{"compound": "alpha-quartz SiO2", "space_group": "No. 154", "system": "B–Ga complex (B_Si–Ga_Si), charge -1, C1 symmetry, local vibrational mode: the only one, in a phonon gap", "method": "r2SCAN meta-GGA", "remark": "may lie within the host's longitudinal optical band", "share of the mode's kinetic energy (on the defect's B)": 0.46, "share of the mode's kinetic energy (on a nearby Si)": 0.21, "share of the mode's kinetic energy (on an O 1.44 Å from the defect's B)": 0.08, "share of the mode's kinetic energy (on an O 1.45 Å from the defect's B)": 0.03, "angle of the motion from the c axis (for the defect's B) [degrees]": 71}
{"compound": "HfZrO4", "space_group": "Pc", "system": "C on O's site next to Sr on Hf's site, polar orthorhombic phase, Hf and Zr in alternate (001) planes, charge +4, at a 3-fold site of O, C1 symmetry, local vibrational mode: the 3rd highest of 5, mostly of atoms other than the defect's C", "method": "r2SCAN meta-GGA", "remark": "the structure changed as it relaxed", "share of the mode's kinetic energy (on an O 1.29 Å from the defect's C)": 0.36, "share of the mode's kinetic energy (on an O 1.28 Å from the defect's C)": 0.35, "share of the mode's kinetic energy (on an O 1.27 Å from the defect's C)": 0.28}
{"compound": "α-Al2O3", "space_group": "R-3c", "system": "C on O's site next to Zr on Al's site, charge -1, C1 symmetry, local vibrational mode: the highest of 2", "method": "r2SCAN meta-GGA", "share of the mode's kinetic energy (on the defect's C)": 0.84, "share of the mode's kinetic energy (on an Al 1.86 Å from the defect's C)": 0.06, "angle of the motion from the c axis (for the defect's C) [degrees]": 43}
{"compound": "diamond cubic Si", "system": "Ga–C complex (Ga_Si–C_i), charge 0, C2v symmetry, local vibrational mode: the 2nd highest of 2, mainly a stretch of Ga-C", "method": "r2SCAN meta-GGA", "share of the mode's kinetic energy (on the defect's C)": 0.85, "share of the mode's kinetic energy (on a Ga 1.90 Å from the defect's C)": 0.09, "share of the mode's kinetic energy (on a Si 1.82 Å from the defect's C, the higher in share of 2 such)": 0.03, "share of the mode's kinetic energy (on a Si 1.82 Å from the defect's C, the lower in share of 2 such)": 0.03, "angle of the motion from a ⟨100⟩ direction (for the defect's C) [degrees]": 0}
{"compound": "zinc-blende InP", "space_group": "F-43m", "system": "Si on In's site next to a vacancy of In, charge -2, Cs symmetry, local vibrational mode: the 5th highest of 6 found about its light atoms, in a phonon gap", "method": "r2SCAN meta-GGA", "remark": "further local modes may be missing", "share of the mode's kinetic energy (on the defect's Si)": 0.27, "share of the mode's kinetic energy (on a P 2.33 Å from the defect's Si)": 0.16, "share of the mode's kinetic energy (on a P 2.34 Å from the defect's Si, the higher in share of 2 such)": 0.15, "share of the mode's kinetic energy (on a P 2.34 Å from the defect's Si, the lower in share of 2 such)": 0.10, "share of the mode's kinetic energy (on a P 2.25 Å from the defect's Si)": 0.03, "angle of the motion from a ⟨100⟩ direction (for the defect's Si) [degrees]": 12}
{"compound": "hexagonal GaN", "system": "P–H complex (P_N–H_i), charge +1, Cs symmetry, local vibrational mode: the 6th highest of 6 found about its light atoms, mostly of atoms other than the defect's H, in a phonon gap", "method": "r2SCAN meta-GGA", "remark": "the structure may be metastable in r2SCAN", "share of the mode's kinetic energy (on a nearby P)": 0.40, "share of the mode's kinetic energy (on an N 1.02 Å from the defect's H)": 0.26, "share of the mode's kinetic energy (on a nearby Ga, the higher in share of 2 such)": 0.12, "share of the mode's kinetic energy (on a nearby Ga, the lower in share of 2 such)": 0.04, "share of the mode's kinetic energy (on a Ga 1.88 Å from the defect's H)": 0.04, "share of the mode's kinetic energy (on the defect's H)": 0.02}
{"compound": "4H-SiC", "space_group": "No. 186", "system": "N–O complex (N_C–O_i), 4H polytype, charge +1, Cs symmetry, local vibrational mode: the 2nd highest of 2, in a phonon gap", "method": "r2SCAN meta-GGA", "share of the mode's kinetic energy (on the defect's N)": 0.39, "share of the mode's kinetic energy (on a nearby C, the higher in share of 2 such)": 0.15, "share of the mode's kinetic energy (on a nearby C, the lower in share of 2 such)": 0.10, "share of the mode's kinetic energy (on a Si 1.82 Å from the defect's N, the higher in share of 2 such)": 0.07, "share of the mode's kinetic energy (on a Si 1.82 Å from the defect's N, the lower in share of 2 such)": 0.07, "angle of the motion from the c axis (for the defect's N) [degrees]": 87}
{"compound": "zinc-blende AlAs", "space_group": "F-43m", "system": "Be on Al's site, charge -1, Td symmetry, local vibrational mode: the only one, 3-fold degenerate", "method": "r2SCAN meta-GGA", "share of the mode's kinetic energy (on the defect's Be)": 0.87}
{"compound": "InGaZnO4", "space_group": "P2/m", "system": "Al on Zn's site next to interstitial O, Ga and Zn ordered in rows, charge -1, C1 symmetry, local vibrational mode: the 5th highest of 5 found about its light atoms, mostly of atoms other than the defect's O and Al", "method": "r2SCAN meta-GGA", "remark": "further local modes may be missing; may lie within the host's longitudinal optical band", "share of the mode's kinetic energy (on an O 1.89 Å from the defect's Al, the higher in share of 2 such)": 0.35, "share of the mode's kinetic energy (on an O 1.89 Å from the defect's Al, the lower in share of 2 such)": 0.13, "share of the mode's kinetic energy (on a nearby O, the highest in share of 3 such)": 0.10, "share of the mode's kinetic energy (on a nearby O, the 2nd highest in share of 3 such)": 0.06, "share of the mode's kinetic energy (on an O 1.78 Å from the defect's Al)": 0.06, "share of the mode's kinetic energy (on a nearby O, the 3rd highest in share of 3 such)": 0.04}
{"compound": "w-AlN", "system": "C–H complex (C_N–H_i), charge 0, Cs symmetry, local vibrational mode: the only one, mainly a stretch of C-H", "method": "r2SCAN meta-GGA", "share of the mode's kinetic energy (on the defect's H)": 0.92, "share of the mode's kinetic energy (on the defect's C)": 0.08, "angle of the motion from the c axis (for the defect's H) [degrees]": 70}
{"compound": "2H-MoS2", "system": "H–H complex (H_i–H_i), 2H polytype, at the measured lattice, charge 0, Ci symmetry, local vibrational mode: the 3rd highest of 4, mainly a rattling of the whole H2 molecule", "method": "r2SCAN meta-GGA", "share of the mode's kinetic energy (on one of the defect's two H)": 0.45, "share of the mode's kinetic energy (on the other of the defect's two H)": 0.45, "angle of the motion from the c axis (for the other of the defect's two H) [degrees]": 86}
{"compound": "h-BN", "space_group": "No. 194", "system": "interstitial H, at the measured lattice, charge -1, C3v symmetry, local vibrational mode: the only one, mainly a stretch of B-H", "method": "r2SCAN meta-GGA", "share of the mode's kinetic energy (on the defect's H)": 0.94, "share of the mode's kinetic energy (on a B 1.21 Å from the defect's H)": 0.06, "angle of the motion from the c axis (for the defect's H) [degrees]": 0}
{"compound": "beta-Si3N4", "space_group": "No. 176", "system": "interstitial C, charge +3, Cs symmetry, local vibrational mode: the 2nd highest of 3", "method": "r2SCAN meta-GGA", "share of the mode's kinetic energy (on the defect's C)": 0.62, "share of the mode's kinetic energy (on an N 1.42 Å from the defect's C)": 0.18, "share of the mode's kinetic energy (on an N 1.44 Å from the defect's C, the higher in share of 2 such)": 0.05, "share of the mode's kinetic energy (on an N 1.44 Å from the defect's C, the lower in share of 2 such)": 0.04, "angle of the motion from the c axis (for the defect's C) [degrees]": 86}
{"compound": "monoclinic HfO2", "system": "Ti–O complex (Ti_Hf–O_i), charge +2, C1 symmetry, local vibrational mode: the only one", "method": "r2SCAN meta-GGA", "remark": "may lie within the host's longitudinal optical band", "share of the mode's kinetic energy (on the defect's O)": 0.48, "share of the mode's kinetic energy (on an O 1.46 Å from the defect's O)": 0.29, "share of the mode's kinetic energy (on an O 1.48 Å from the defect's O)": 0.19}
{"compound": "cubic GaAs", "system": "B substitutional on As, charge 0, C3v symmetry, local vibrational mode: the 2nd highest of 2", "method": "r2SCAN meta-GGA", "remark": "less sure, as it changed much in a smaller cell", "share of the mode's kinetic energy (on the defect's B)": 0.80, "share of the mode's kinetic energy (on a Ga 2.08 Å from the defect's B, the highest in share of 3 such)": 0.04, "share of the mode's kinetic energy (on a Ga 2.08 Å from the defect's B, the 2nd highest in share of 3 such)": 0.04, "share of the mode's kinetic energy (on a Ga 2.08 Å from the defect's B, the 3rd highest in share of 3 such)": 0.04, "angle of the motion from a ⟨111⟩ direction (for the defect's B) [degrees]": 0}
{"compound": "bixbyite In2O3", "space_group": "No. 206", "system": "interstitial N, charge +3, C2 symmetry, local vibrational mode: the 3rd highest of 3", "method": "r2SCAN meta-GGA", "share of the mode's kinetic energy (on an O 1.27 Å from the defect's N, the higher in share of 2 such)": 0.43, "share of the mode's kinetic energy (on an O 1.27 Å from the defect's N, the lower in share of 2 such)": 0.43, "share of the mode's kinetic energy (on the defect's N)": 0.14}
{"compound": "hafnon (HfSiO4)", "system": "Si–vacancy complex (Si_Hf–V_O), charge +2, Cs symmetry, local vibrational mode: the 3rd highest of 5, mostly of atoms other than the defect's Si, in a phonon gap", "method": "r2SCAN meta-GGA", "share of the mode's kinetic energy (on an O 1.89 Å from the defect's Si, the higher in share of 2 such)": 0.05, "share of the mode's kinetic energy (on an O 1.89 Å from the defect's Si, the lower in share of 2 such)": 0.04}
{"compound": "monoclinic ZrO2", "space_group": "No. 14", "system": "interstitial H, charge -1, C1 symmetry, local vibrational mode: the 2nd highest of 3", "method": "r2SCAN meta-GGA", "share of the mode's kinetic energy (on the defect's H)": 0.97}
{"compound": "β-Ga2O3", "space_group": "No. 12", "system": "In–H complex (In_Ga–H_i), charge +1, at a 6-fold site of Ga, C1 symmetry, local vibrational mode: the 3rd highest of 3, a bend or wag of H across its bond to O", "method": "r2SCAN meta-GGA", "remark": "may lie within the host's longitudinal optical band", "share of the mode's kinetic energy (on the defect's H)": 0.79, "share of the mode's kinetic energy (on an O 1.00 Å from the defect's H)": 0.11}
{"compound": "Si2N2O", "space_group": "No. 36", "system": "N-on-O antisite defect, charge -1, Cs symmetry, local vibrational mode: the 2nd highest of 2, in a phonon gap", "method": "r2SCAN meta-GGA", "remark": "may lie within the host's longitudinal optical band", "share of the mode's kinetic energy (on a Si 1.62 Å from the defect's N, the higher in share of 2 such)": 0.27, "share of the mode's kinetic energy (on a Si 1.62 Å from the defect's N, the lower in share of 2 such)": 0.27, "share of the mode's kinetic energy (on the defect's N)": 0.15}